PBEsol predicts that a (0001)-oriented slab of intermetallic Rh2Co (about 13 Å thick ({111} on the underlying cubic axes), with Ag for the outermost Rh) (remark: doubtful) has a net magnetization of 0.80 Bohr magnetons per atom. SG4 predicts that Hg substituting for In in MgPt2In (P4/mmm) (1 in 8) has an energy of substitution of 0.55 eV. r2SCAN predicts that the calcium silver zinc fluoride CaAg2ZnF8 (C2/m) has a DOS within ~0.4 eV of EF of 0.408 states/eV per atom. HSE06 predicts that MgGa2Se4 (P-42m) has an atomic volume of 25.5 A^3/atom. HSE06 gives a neutral vacant Si site (VSi) (3-fold site) in strontium silicide Sr3Si5 (P31m) (48-atom cell) a DOS within ~0.4 eV of EF of 0.273 states/eV per atom. vdW-DF-cx predicts that Ca-site Y (YCa) in intermetallic CaMgAl4 (F-43m) (1 in 8) (remark: doubtful: it includes the strain energy of another functional's geometry) has an energy of substitution of -0.53 eV. HSEsol gives intermetallic RhAuIn4 (101) (P4/mmm) (14.8 Å film) (remark: doubtful) a DOS within ~0.2 eV of EF of 0.394 states/eV per atom. vdW-DF-C09 gives the (0001) surface of La2Pd6Al (R-3m) (17.4 Å film) a vacuum work function of 4.21 eV. HSE06 predicts that Nb-site Cr (CrNb) in intermetallic NbPt2 (Immm) (1 in 9) has a DOS within ~0.4 eV of EF of 0.434 states/eV per atom, a spin polarization P close to the Fermi level of -0.94 % and a largest atomic spin magnetic moment of 3.442 μB. r2SCAN+rVV10 gives a neutral Ga vacancy in SrGa2S2Se2 (Cccm) (42-atom cell, from the pure elements) an E_form of 4.72 eV. HSE06 predicts that the (10-11) surface of TaCo6Ge6 (P6/mmm) (11.2 Å film) has a vacuum work function of 4.98 eV. LDA predicts that TlInB2O6 (R-3) has a directionally averaged hole effective mass (harmonic mean) of 1.447 m_e. r2SCAN+SOC predicts that intermetallic Ti3Cu4Al (Pmm2) has a DOS within ~0.4 eV of EF of 0.627 states/eV per atom. r2SCAN-L gives intermetallic MgTi2Ga2 (100) (P4/mbm) (6.9 Å film) a vacuum work function of 3.71 eV. PBEsol predicts that Sb1 Sc2 Se1 (Pnma) has a formation enthalpy of -1.36 eV/atom. optPBE-vdW predicts that intermetallic Co2Cu5 (C2/m) has a net magnetization of 0.41 Bohr magnetons per atom. v2-sregTM predicts that the (0001) surface of TiCu3 (P63/mmc) (8.3 Å film) has a vacuum work function of 4.57 eV. PBEsol predicts that the (100) surface plane of HoAsO4 (holmium arsenate) (I41/amd) (10.6 Å film) has a largest atomic spin magnetic moment of 3.886 μB. r2SCAN predicts that Ta-site Zr (ZrTa) (site 3 of 4) in tantalum tungsten aluminum carbide Ta2WAlC2 (P3m1) (1 in 16) (remark: doubtful: the cells may differ in a second way, such as a distortion that only some of them made, so their differences needn't come from the stated change) has an energy of substitution of -0.76 eV. PBEsol predicts that the strontium platinum tungsten oxide SrPtWO6 (P312) has an atomic volume of 14.0 A^3/atom. r2SCAN+rVV10 gives Cu-site Mn (MnCu) (site 6 of 7) in intermetallic Ni5Cu7 (P3m1) (14.3% Mn) a DOS within ~0.4 eV of EF of 0.795 states/eV per atom, a spin polarization P close to the Fermi level of -53.61 %, a cell spin magnetic moment of 6.434 μB and a largest atomic spin magnetic moment of 3.378 μB. MACE-MPA-0 (machine-learned potential) gives the (001) surface of Fe2Pd8Au (C2/m) (11.8 Å film) a γ_surf of 1.76 J/m2. HSE06 predicts that a neutral vacant Rh site (VRh) (site 1 of 3) in intermetallic Y4Rh3Pd (P4/mmm) (32-atom cell, from the pure elements) (remark: doubtful: it includes the strain energy of another functional's geometry) has an E_form of 1.95 eV. PBEsol predicts that the (100) surface of V7Pt (I4/mmm) (4.2 Å film) has a vacuum work function of 4.65 eV.